Computed values

Within ωB97M-V/C-PCM//B3LYP-D4, water attack with Si–N bond rupture, facilitated by H3PO4 in aqueous solution, on SiF-NH at a corner of the Si4(NH)6 cage (a silicon nitride cluster with H on all other corners) (extra explicit waters: 3, etchant: 1 M, mechanism: associative) (remark: this method missed its lab check) is found to have a ΔG(separated reactants → product complex) at 25 °C of -115.4 kJ mol⁻¹. Within HSE06 on r2SCAN geometries, a Zn atom (bonded to 4 O; 3.46 Å from the defect) at an O vacancy (charge +2; the missing O was bonded to 2 In and 1 Zn; nearest metals Zn at 2.1 Å, In at 2.2 Å, In at 2.3 Å, In at 3.3 Å and Zn at 3.5 Å) in amorphous In-Ga-Zn-O (In:Ga:Zn = 2:1:3) (remark: such values missed their lab check; a learned potential made the glass) is found to have a ⁶⁷Zn quadrupolar coupling constant C_Q of -14.7 MHz. An In atom (bonded to 4 O; 2.44 Å from the defect) at interstitial H (charge +1; as a hydroxyl; nearest metals Ga at 2.4 Å, In at 2.4 Å, In at 2.7 Å, Zn at 2.8 Å and Zn at 3.0 Å) in amorphous In-Ga-Zn oxide (In:Ga:Zn = 2:1:2) was studied in DFT (r2SCAN) (remark: such values missed their lab check, which had only other elements; a learned potential made the glass), where its ¹¹⁵In nuclear quadrupole coupling constant (C_Q) equals 312 MHz and its EFG asymmetry parameter η equals 0.82. Within ωB97M-V/SMD//B3LYP-D4 with no outer waters, aqueous-phase [Mg(SO4)(H2O)5] (octahedral, singlet, ligand bound by 1 sulfuryl O; ligand, in any protonation state: sulfate) is found to have an IAO charge on Mg of 1.65 e, a total IAO charge on coordinated SO4 of -1.75 e, an average H2O ligand charge (IAO) of 0.02 e and a highest IAO charge on any H atom of 0.434 e.